First-principles data

Si on Zr's site next to Ti on Zr's site in monoclinic ZrO2 in P21/c (charge -1, spin 1/2, about C1 symmetry, nucleus: O with 1 Ti at 2.06 Å and 3 Zr at 2.18 to 2.31 Å, 2.06 Å from the atom with the most spin) was studied in HSE06, where its principal ¹⁷O hyperfine value (smallest in size) equals -0.10 MHz, its principal ¹⁷O hyperfine value (middle in size) equals 4.11 MHz, its principal ¹⁷O hyperfine value (largest in size) equals 4.52 MHz and its core-polarization part of the isotropic ¹⁷O hyperfine coupling equals -0.50 MHz.
Within HSE06, a substitutional nitrogen impurity at the oxygen site complexed with a substitutional tin impurity at the indium site in c-indium sesquioxide (charge +1, spin 1/2, on the In site with 6 O at a mean 2.18 Å, about C1 symmetry, nucleus: O with 1 Sn at 2.11 Å and 3 In at 2.21 to 2.29 Å, 2.82 Å from the atom with the most spin) is found to have a principal ¹⁷O hyperfine value (smallest in size) of -1.16 MHz, a principal ¹⁷O hyperfine value (middle in size) of -1.77 MHz, a principal ¹⁷O hyperfine value (largest in size) of -24.0 MHz and a core-polarization part of the isotropic ¹⁷O hyperfine coupling of 5.96 MHz.
A substitutional nickel impurity at the lanthanum site in A-type lanthanum(III) oxide (charge +1, spin 2, about Cs symmetry, nucleus: O with 5 La at 2.67 to 2.81 Å and 4 O at 2.96 to 3.03 Å, 3.34 Å from the atom with the most spin) was studied in HSE06 (remark: a lower, rearranged state exists), where its principal ¹⁷O hyperfine value (smallest in size) equals 21.4 MHz, its principal ¹⁷O hyperfine value (middle in size) equals 21.6 MHz, its principal ¹⁷O hyperfine value (largest in size) equals -73.4 MHz and its core-polarization part of the isotropic ¹⁷O hyperfine coupling equals 27.1 MHz.
A vacancy of O next to interstitial H in theta-Al2O3 in C2/m (charge 0, spin 1/2, on the O site with 3 Al at a mean 1.79 Å, about Cs symmetry, nucleus: O with 3 Al at 1.76 to 1.87 Å, 3.07 Å from the atom with the most spin) was studied in HSE06 (remark: this charge is never the stable one), where its principal ¹⁷O hyperfine value (smallest in size) equals -12.4 MHz, its principal ¹⁷O hyperfine value (middle in size) equals -12.5 MHz, its principal ¹⁷O hyperfine value (largest in size) equals -19.2 MHz and its core-polarization part of the isotropic ¹⁷O hyperfine coupling equals 1.42 MHz.
Zr on Si's site next to Zr on Si's site in α-quartz SiO2 in P3221 (charge +1, spin 1/2, about C1 symmetry, nucleus: O with 1 Si at 1.62 Å and 1 Zr at 1.93 Å, 2.47 Å from the atom with the most spin) was studied in HSE06, where its principal ¹⁷O hyperfine value (smallest in size) equals -7.38 MHz, its principal ¹⁷O hyperfine value (middle in size) equals -7.90 MHz, its principal ¹⁷O hyperfine value (largest in size) equals -42.5 MHz and its core-polarization part of the isotropic ¹⁷O hyperfine coupling equals 9.44 MHz.
A substitutional technetium impurity at the magnesium site in magnesium monoxide (charge +3, spin 1, about D4h symmetry, nucleus: O with 1 Tc at 1.93 Å and 5 Mg at 2.18 to 2.36 Å, 1.93 Å from the atom with the most spin, mean of 4 alike) was studied in HSE06, where its principal ¹⁷O hyperfine value (smallest in size) equals 3.50 MHz, its principal ¹⁷O hyperfine value (middle in size) equals 6.56 MHz, its principal ¹⁷O hyperfine value (largest in size) equals -14.6 MHz and its core-polarization part of the isotropic ¹⁷O hyperfine coupling equals 2.78 MHz.
Within HSE06, a substitutional lutetium impurity at the hafnium site in m-hafnium dioxide (charge +1, spin 1, about C1 symmetry, nucleus: O with 3 Hf at 2.05 to 2.17 Å, 3.86 Å from the atom with the most spin) (remark: a lower, rearranged state exists) is found to have a principal ¹⁷O hyperfine value (smallest in size) of 1.21 MHz, a principal ¹⁷O hyperfine value (middle in size) of 1.58 MHz, a principal ¹⁷O hyperfine value (largest in size) of -30.9 MHz and a core-polarization part of the isotropic ¹⁷O hyperfine coupling of 9.13 MHz.
Within HSE06, a substitutional cobalt impurity at the hafnium site in ordered Hf0.5Zr0.5O2 in Pc (polar orthorhombic phase, Hf and Zr in alternate (001) planes, charge +1, spin 1, about C1 symmetry, nucleus: O with 1 Co at 1.94 Å, 1 Hf at 2.07 Å and 1 Zr at 2.20 Å, 1.94 Å from the atom with the most spin) (remark: a lower, rearranged state exists; the ground state is unsure) is found to have a principal ¹⁷O hyperfine value (smallest in size) of 4.10 MHz, a principal ¹⁷O hyperfine value (middle in size) of -5.04 MHz, a principal ¹⁷O hyperfine value (largest in size) of -23.5 MHz and a core-polarization part of the isotropic ¹⁷O hyperfine coupling of 1.93 MHz.
Within HSE06, a substitutional aluminum impurity at the yttrium site in cubic yttrium(III) oxide (charge +1, spin 1/2, on the Y site with 6 O at a mean 2.28 Å, about C1 symmetry, nucleus: O with 1 Al at 1.87 Å and 3 Y at 2.39 to 2.57 Å, 2.77 Å from the atom with the most spin) is found to have a principal ¹⁷O hyperfine value (smallest in size) of 4.06 MHz, a principal ¹⁷O hyperfine value (middle in size) of 4.40 MHz, a principal ¹⁷O hyperfine value (largest in size) of -38.3 MHz and a core-polarization part of the isotropic ¹⁷O hyperfine coupling of 12.0 MHz.
A substitutional chromium impurity at the germanium site in rutile germanium oxide (charge -1, spin 3/2, about D2h symmetry, nucleus: O with 2 Ge at 1.84 Å and 1 Cr at 1.96 Å, 1.96 Å from the atom with the most spin, mean of 2 alike) was studied in HSE06, where its principal ¹⁷O hyperfine value (smallest in size) equals 2.93 MHz, its principal ¹⁷O hyperfine value (middle in size) equals 5.47 MHz, its principal ¹⁷O hyperfine value (largest in size) equals 5.64 MHz and its core-polarization part of the isotropic ¹⁷O hyperfine coupling equals 0.05 MHz.
Within HSE06, a substitutional magnesium impurity at the titanium site complexed with the hydrogen interstitial in anatase (titanium(IV) oxide) (charge 0, spin 1/2, about Cs symmetry, nucleus: O with 3 Ti at 1.91 to 2.00 Å, 2.7 Å from the atom with the most spin, mean of 2 alike) (remark: this charge is never the stable one) is found to have a principal ¹⁷O hyperfine value (smallest in size) of -2.91 MHz, a principal ¹⁷O hyperfine value (middle in size) of -3.07 MHz, a principal ¹⁷O hyperfine value (largest in size) of -22.0 MHz and a core-polarization part of the isotropic ¹⁷O hyperfine coupling of 5.23 MHz.
Hg on Ga's site in β-Ga2O3 in C2/m (charge 0, spin 1/2, on the Ga site with 6 O at a mean 2.00 Å, about C1 symmetry, nucleus: O with 2 Ga at 1.84 to 1.95 Å and 1 Hg at 2.14 Å, 2.14 Å from the atom with the most spin) was studied in HSE06, where its principal ¹⁷O hyperfine value (smallest in size) equals -3.26 MHz, its principal ¹⁷O hyperfine value (middle in size) equals -3.77 MHz, its principal ¹⁷O hyperfine value (largest in size) equals -121 MHz and its core-polarization part of the isotropic ¹⁷O hyperfine coupling equals 33.6 MHz.